DFT results

We ran r²SCAN+rVV10 on Rb3Mo2Br9 (R3m) and found that its net moment is 0.00 μB per atom.

We ran r²SCAN+U+rVV10 on CrWCl6 (P-62m, hexagonal) and found that its net moment is 0.00 μB per atom.

When Fe3Al2Cr3O12 (R3) is calculated with r2SCAN, the net moment is 0.40 μB per atom.

We ran PBE on LaNi2O4 (I4_1/a, tetragonal) and found that its net moment is 0.14 μB per atom.

When KCr3S5 (P2_1/m, monoclinic) is calculated with PBE, the net moment is 0.00 μB per atom.

When Sr2SeI2 (P-3m1, trigonal) is calculated with vdW-DF3-opt2, the net moment is 0.00 μB per atom.

We ran HSE06 on BaAg2SiTe4 (I-42m, tetragonal) and found that its net moment is 0.00 μB per atom.

When U2Co3Al (P6_3/mmc, hexagonal) is calculated with PBE, the net moment is 0.07 μB per atom.